Within ωB97M-V//ωB97X-D3(BJ), the hmds⁻ + PH2 channel of dissociative electron attachment to gaseous PH2(hmds) (hmds: bis(trimethylsilyl)amido) (remark: not checked against measurements) is found to have a thermochemical onset at 0 K of 0.83 eV.

An erbium substitutional on barium in rhombohedral barium titanate was studied in DD-RSH-CAM, where its shortest Er–O separation, defect charge +1 equals 2.26 angstrom, its Er off-site displacement, q = +1 equals 0.51 angstrom, its shortest Er–O separation, defect charge 0 equals 2.26 angstrom and its Er off-site displacement, q = 0 equals 0.56 angstrom.

Within LAK on r²SCAN geometries, an O atom (bonded to 2 Ga and 1 Zn; 3.16 Å from the defect) at an O vacancy (charge +2; the missing O was bonded to 2 Ga and 1 Zn; nearest metals Ga at 1.9 Å, Zn at 2.6 Å, Ga at 2.6 Å, Ga at 3.3 Å and Zn at 3.4 Å) in non-crystalline In–Ga–Zn oxide with [In]:[Ga]:[Zn] = 1:3:2 (remark: such values missed their lab check; a learned potential made the glass) is found to have a NQCC C_Q for ¹⁷O of -4.17 MHz.

Within TASK, a Si vacancy near the interface of SiO2 on Si0.75Ge0.25(110) strained to Si (0.8 Å into the Si0.75Ge0.25 from interface 2, at a site bonded to 1 O + 3 Si) (remark: one site in one model; includes a wider rearrangement of the stack; not converged with the cell's size; the same calculation in HSE06 missed its lab check) is found to have an effective correlation energy U (negative for negative-U behavior), charge state -1 of 0.61 eV.

Within HSE, a palladium interstitial in cubic scandium oxide (remark: a further charge may be stable; a lower state may be missing; this method missed its lab check) is found to have a highest stable defect charge state of 4 e and a minimum stable charge q_min of 0.00 e.

A carbon self-interstitial next to a sulfur substitutional on carbon in 4H-silicon carbide (quasi-cubic (k) C site, total magnetic moment 1 μB for q = +3 and 0 μB for q = +2, metastable configuration for q = +2) was studied in DD-r²SCAN (remark: the pair isn't bound at some charges; such barriers missed their lab check, and real ones can be far lower), where its ΔE_b for hole capture, q = +2 (classical, from potential energy curves along the configuration coordinate) equals 0.00 eV and its ΔE_b for h⁺ capture (Marcus), initial charge state +2 equals 0.00 eV.

Within a mean-field microkinetic model on r²SCAN+rVV10//rev-vdW-DF2 (worse than guessing on published processes), thermal atomic layer deposition of nickel on Ni(111) from bis(ethylcyclopentadienyl)nickel and then HCOOH (doses: 10 Pa for 2 s then 100 Pa for 10 s, with 5 s purges) (remark: this model missed its lab check; the model has no sink for the precursor's carbon, so any that stays limits growth; no growth of Ni, with solid C favoured; that may be false, as this functional puts deposition too far uphill) is found to have a net number of Ni atoms deposited per unit area per cycle at 100 °C of 0.00 atoms/nm², a net number of Ni atoms deposited per unit area per cycle at 200 °C of 0.00 atoms/nm², a net number of Ni atoms deposited per unit area per cycle at 300 °C of 0.00 atoms/nm² and a net number of Ni atoms deposited per unit area per cycle at 400 °C of 0.094 atoms/nm².

Within G0W0@ωB97X-D3(BJ)//ωB97X-D3(BJ), gaseous W(C6H6) (name: (benzene)tungsten) (remark: not checked against measurements; a ground state's spin is unsure) is found to have a vertical ionization energy from occupied level 13 (counted from the HOMO, degenerate levels as one) of 24.1 eV and a vertical ionization energy from occupied level 14 (counted from the HOMO, degenerate levels as one) of 26.8 eV.

An In atom (with a share of the trapped electrons; neighbours O at 2.13, 2.17, 2.23 and 2.39 Å; nearest metal Zn at 3.05 Å; 1.87 Å from the defect) at an O vacancy (charge 0; the missing O was bonded to 3 In; nearest metals In at 1.9 Å, In at 1.9 Å, In at 2.3 Å, Zn at 3.5 Å and Zn at 3.5 Å) in non-crystalline In–Ga–Zn oxide with [In]:[Ga]:[Zn] = 3:1:2 was studied in r²SCAN (remark: not checked against measurements; a learned potential made the glass; with the core hole its sign may differ), where its initial-state In 1s core-level shift (CLS) from the mean In binding energy in the defect-free film equals 0.54 eV and its initial-state chemical shift of the In 1s XPS binding energy from the same atom's defect-free value equals 0.40 eV.

Within ωB97M-V/C-PCM//B3LYP-D4, SiH(CH3)2-OSiH3 (cluster model of a silylated oxide or low-k film) undergoing Si-O bond cleavage by HF in water (3 extra explicit H2O, [etchant] = 1 M, associative pathway) (remark: this method missed its lab check) is found to have an activation free energy at 25 °C (largest rise from the reactants or any earlier minimum) of 97.1 kJ mol⁻¹ and a log10 k (Eyring, per bond, k in s⁻¹, 25 °C, 1 M etchant) of -4.2.

Within r²SCAN, the recoil ejection of TiH from the surface of initially bare TiN(100), then modified (added H: 8.4 per nm²) (kick along the outward normal to the group TiH as a whole, which has 4 Ti-N and 1 Ti-H bonds to the surface and whose Ti lies 2.78 Å below the highest atom, 0.71 nm² cell at 0 K) (remark: not checked against measurements) is found to have an energy required to fully detach neutral TiH without re-optimisation of either fragment of 7.80 eV.

Within LAK on r²SCAN geometries, an O atom (bonded to 2 In and 2 Zn; 3.60 Å from the defect) at an O vacancy (charge +2; the missing O was bonded to 1 In and 3 Zn; nearest metals Zn at 2.4 Å, Zn at 2.5 Å, Zn at 2.7 Å, Zn at 3.1 Å and In at 3.1 Å) in amorphous In-Zn-O with In:Zn = 1:5 (remark: such values missed their lab check; a learned potential made the glass; includes a lasting rearrangement of the glass) is found to have a NQCC C_Q for ¹⁷O of -1.60 MHz.

the gas-phase abstraction Ti(N(CH3)2)2Cl2 + SiH3 → Ti(N(CH3)2)2Cl + SiH3Cl was studied in PBE0-D3(BJ)//ωB97X-D3(BJ) (remark: the same calculation in ωB97M-V missed its lab check on transition metals' reaction enthalpies), where its ΔH_rxn at 298 K equals -15.6 kJ mol⁻¹.

A pair of substitutional silicon atoms on the Ru sublattice of ruthenium (Ru) (P63/mmc) (supercell of 96 sites, pair distance 3.82 Å, ideal sites 3.79 Å apart, 4 shared host neighbours) was studied in r²SCAN, where its change in relaxation volume upon pair formation equals 0.0 Å^3, its greatest distance moved by a host atom equals 0.03 angstrom, its Bader charge on Si equals 0.34 e, its minimum Si-Ru distance equals 2.63 angstrom and its off-center displacement of Si equals 0.02 angstrom.

An O atom (neighbours Ga at 1.85 Å (which has 4 O), Ga at 1.90 Å (5 O), In at 2.12 Å (6 O); 3.77 Å from the defect) at an O vacancy (charge +2; the missing O was bonded to 2 Ga and 1 Zn; nearest metals Zn at 2.0 Å, Ga at 2.4 Å, Ga at 3.0 Å, Zn at 3.5 Å and In at 3.6 Å) in non-crystalline In–Ga–Zn oxide with [In]:[Ga]:[Zn] = 1:4:1 was studied in HSE06 on r²SCAN geometries (remark: such values missed their lab check; a learned potential made the glass), where its NQCC C_Q for ¹⁷O equals 5.16 MHz and its EFG asymmetry parameter η equals 0.35.

[TiCl5(H2O)]2- in aqueous media (octahedral structure, 2S + 1 = 2) was studied in B3LYP-D4/C-PCM with no outer waters, where its shortest bond distance d(Ti–Cl) equals 2.418 angstrom, its longest bonded Ti–Cl distance equals 2.493 angstrom and its d(Ti–OH2) equals 2.217 angstrom.

Within PBE0-D3(BJ)//ωB97X-D3(BJ), the product complex of the gas-phase abstraction Rh(EtCp)(CO)2 + F → Rh(cyclo[C(CHCH3)CHCHCHCH])(CO)2 + HF (doublet) (remark: not checked against measurements) is found to have a relative enthalpy at 298 K (vs. separated reactants) of -226.1 kJ mol⁻¹.

gas-phase Mn(CO)3⁺ production via e⁻ + Mn(OH)(CO)3 → Mn(CO)3⁺ + OH + 2e⁻ was studied in CCSD(T)//ωB97X-D3(BJ) (remark: not checked against measurements; some of this molecule's thresholds have a large triples correction), where its thermochemical onset at 0 K equals 11.31 eV.

The etch step (*O)2SnF2 + HF(g) + H2O(g) → (*O)SnF3···*OH + H2O(g) (HF adding across the Sn-O back bond, with H2O as the proton's relay; once the site has reacted with 1 HF; Sn in place of the reacting Si atom; the site also has a dative bond to *OH) on α-cristobalite SiO2(101) at a single-silanol coverage of 4.9 groups/nm² (1.63 nm² supercell) was studied in r²SCAN+rVV10, where its zero-point contribution to the pre-reaction co-adsorption energy of the two molecules equals 0.20 eV.

the reaction SiH4* + Cl* → SiH3* + HCl* on Si-terminated IrSi(011) (axes b < a < c) precovered with 8.9 Cl per nm² (1.57 nm² surface supercell) was studied in harmonic transition-state theory on optB88-vdW//rev-vdW-DF2 (remark: the same calculation in rev-vdW-DF2 missed its lab check on clean surfaces' barriers; DFT didn't follow the whole path; may be too fast, as any rise to the separated fragments isn't counted), where its log10 of the reverse rate constant in s⁻¹ at 300 °C, per site at unit coverages equals -1.2.

Within ωB97M-V/SMD//B3LYP-D4, aqueous Ge–Ge bond scission in the Ge model cluster GeH2(GeH3)–GeH3 by HF (1 M etchant, +2 explicit H2O, direct reaction, no adduct formed) (remark: this method missed its lab check; the change with temperature is unreliable; ωB97M-V's barriers for Ge and SiGe are far above those from measured etch rates) is found to have an activation free energy at 80 °C (largest rise from the reactants or any earlier minimum) of 182.1 kJ mol⁻¹ and a log10 k (Eyring, per bond, k in s⁻¹, 80 °C, 1 M etchant) of -14.1.

Within rev-vdW-DF2, a vertically stacked bilayer of ZrSSe over ZrS2 (ZrSSe ordered S-Zr-Se from below) at the midway point between AbC AbC and AbC BcA stacking (stacking notation starts at the bottom, capitals mark anions, common in-plane lattice imposed on the layers) (remark: not checked against measurements) is found to have a potential step (top vacuum minus bottom vacuum) of -17.9 mV.

Within optB88-vdW//rev-vdW-DF2, Al(iPr-amd)(CH3)2* -> Al(CH3)2* + iPr-amd* on the Al-terminated (10-11) surface of Ni2Al3 (iPr-amd: N,N'-diisopropylacetamidinate) (remark: the same calculation in rev-vdW-DF2 missed its lab check; the saddle has no imaginary mode on a rigid slab; the barrier may be far too high, as the path may not begin at the reactant's lowest pose; the saddle is mainly another motion than the bond's breaking) is found to have a forward activation barrier from the adsorbed reactant of 0.63 eV and a transition-state level on the energy profile, with the gas-phase reactant as zero of -1.25 eV.

The reaction PH3(g) → PH2* + H* (dissociative adsorption) at two bonded surface atoms (bare C and bare C) on otherwise H-passivated C(110) diamond surface (surface cell area 1.07 nm²) was studied in r²SCAN+rVV10 (remark: this method missed its lab check on barriers), where its activation energy from the adsorbed state equals 0.24 eV, its E_TS relative to separated reactants equals -0.02 eV, its E_a,rev equals 2.33 eV and its overall activation energy, largest rise from any state to a later one equals 0.24 eV.